Computed values

compound	system	functional	remark	result
H abstraction from NH3* forming NH2* and H* on Ir(211) functionalized with 1.6 acac per nm²	1.82 nm² cell, acac: acetylacetonate	rev-vdW-DF2	not checked against measurements; the layer rearranges into a lower form than its reference; the layer has a lower arrangement that the search missed; the search may have missed a lower arrangement of the layer	reaction energy relative to isolated adsorbed species, without coadsorbate interactions -0.44 eV
La2Si2O7 (amorphous)	reaction Si-O + HCl → Si-Cl + H-O of one molecule with one Si-O bond, at one 1.61 Å bond picked for a low transition state, with the attacked Si bonded to 4 O, and the leaving O to 1 Si and 2 La at angles of 99° and 109° to the bond	r2SCAN+rVV10	this method missed its lab check on reaction energies; a learned potential made the glass; other bonds change too; the search is unsure in glasses with a metal; the molecule falls apart with no barrier; the attacked bond doesn't fully break; includes a lasting rearrangement of the glass	reaction energy ΔE referenced to the isolated molecule and the bare glass, negative if favorable 0.06 eV
H elimination from cyclo[CH2CH2CHCHCH]* to give CpH* and H* over Al-terminated NiAl(100)	-	rev-vdW-DF2	not checked against measurements	reaction energy relative to isolated adsorbed species, without coadsorbate interactions -0.40 eV
reaction Ti(N(CH3)2)2Cl2* → Ti(N(CH3)2)Cl2* + N(CH3)2* on Si-terminated C49-TiSi2(021) (axes a < c < b)	-	RPBE//rev-vdW-DF2	this method puts whole depositions too far uphill	reaction energy relative to isolated adsorbed species, without coadsorbate interactions -0.53 eV
reaction CH3OH* → CH3* + OH* on Ru(0001) precovered with 1.3 PhEt per nm²	1.59 nm² cell, PhEt: ethylbenzene	RPBE//rev-vdW-DF2	not checked against measurements	reaction energy relative to isolated adsorbed species, without coadsorbate interactions -0.47 eV
hydrogenated amorphous silicon, with 10% H (modelled as H12Si108)	reaction Si-Si + H2S → Si-SH + H-Si of one molecule with one Si-Si bond, at one 2.39 Å bond picked for a low transition state, with the attacked Si bonded to 4 Si, and the leaving Si to 4 Si at angles of 94°, 120° and 124° to the bond	r2SCAN+rVV10	this method missed its lab check on reaction energies; a learned potential made the glass; some cells of the glass have a lower form	reaction energy ΔE referenced to the isolated molecule and the bare glass, negative if favorable 0.01 eV
a-SiC:H with 42 at.% H (modeled as Si40C44H60)	reaction Si-CH3 + CH3OH → Si-OCH3 + CH4 of one molecule with one Si-CH3 bond, at one 1.89 Å bond picked as typical, with the attacked Si bonded to 4 C, and the leaving C to 3 H and 1 Si at angles of 111°, 111° and 112° to the bond	r2SCAN+rVV10	this method missed its lab check on reaction energies; the glass is a bond-switching model	reaction energy E_rxn (w.r.t. the isolated molecule and bare glass, by-product outgassed, negative if downhill) -1.18 eV
organosilicate glass (SiCOH) with CH2 as a quarter of its bridges (modelled as Si32C16O48H32)	reaction Si-C + H2S → Si-SH + H-C of one molecule with one Si-C bond, at one 1.87 Å bond picked for a low transition state, with the attacked Si bonded to 2 O and 2 C, and the leaving C to 2 H and 2 Si at angles of 109°, 110° and 111° to the bond	r2SCAN+rVV10	this method missed its lab check on reaction energies; the glass is a bond-switching model	reaction energy ΔE referenced to the isolated molecule and the bare glass, negative if favorable 0.36 eV
reaction Hf(N(CH3)2)(NH2)(Cp)* → Hf(NH2)(Cp)* + N(CH3)2* on Hf/N-terminated HfN(100)	-	optB88-vdW//rev-vdW-DF2	this method puts whole depositions too far uphill	reaction energy relative to isolated adsorbed species, without coadsorbate interactions 0.43 eV
H-terminated AlN(0001)-(2×2) with N adatoms	reaction GeH4(g) + H* → GeH3* + H2(g) (exchange with a surface group; the molecule's H atom bonds to the surface group's H atom, and the rest of the molecule stays on the surface) at a surface N adatom, 1.00 nm² cell	RPBE//r2SCAN+rVV10	not checked against measurements; the product isn't quite the equation's	E_rxn with the gaseous product still adsorbed, relative to the separated reactants 2.49 eV
2×1-reconstructed 3C-SiC(001) surface, otherwise fully H-terminated	reaction CH3* + H* → CH2* + H2(g) (elimination from an adsorbed fragment; the group's H leaves with the other site's H) at the two atoms of one dimer (Si-CH3 and Si-H), 1.52 nm² cell	RPBE//r2SCAN+rVV10	not checked against measurements	reaction energy to the adsorbed products, before desorption 3.17 eV
bare wurtzite ZnO(10-10)	reaction SiH2Cl2 → SiH2Cl* + Cl* (dissociative adsorption), 1.34 nm² cell	rev-vdW-DF2//r2SCAN+rVV10	not checked against measurements; the path is probably at a poor site	ΔE from reactants at infinite separation to product -2.19 eV